Crystal & Space group & Case & Theory & Remark & Total magnetization of the cell [Bohr magnetons] & Maximum atom-resolved spin moment [Bohr magnetons] \\
\hline
W$_2$SSe$_3$ & P3m1 & neutral W monovacancy ($\mathrm{V_{W}}$) (site 1 of 4), 48-atom cell & r2SCAN+rVV10 & doubtful: the moment doesn't fit the electron count, so bands are partly filled on this k-mesh & 1.071 & 0.090 \\
Sr$_2$ZrSnO$_6$ & C2/m & neutral Sr monovacancy ($\mathrm{V_{Sr}}$), 30-atom cell & PBEsol & - & 1.978 & 0.173 \\